DFT results

* wurtzite gallium nitride in #186, (Ca$_{Ga}$ + V$_{Ga}$) complex, net spin 1 μB at charge +1 and 0 μB at charge 0: HISS (remark: the same atoms are lower as another defect) mass-weighted displacement ΔQ between the charge states (+1/0) 2.10 amu^½ Å, largest displacement of an atom between the charge states (+1/0) 0.15 Å
* sapphire (alumina), N$_{O}$, net spin 0 μB at charge +1 and 1 μB at charge 0: HSE06 hybrid DFT (remark: the spin is unsure) mass-weighted displacement ΔQ between the charge states (+1/0) 3.87 amu^½ Å, largest displacement of an atom between the charge states (+1/0) 0.73 Å